DFT results

hafnium tungstate (HfW2O8) [P213], (110) surface plane, outermost layer O (out of Hf2W2O5), subsurface O, W, O, O, 2 O, O, Hf2W2O4 (out of Hf2W2O5) and O, from the bulk band edges / r²SCAN / ionization energy: 9.18 eV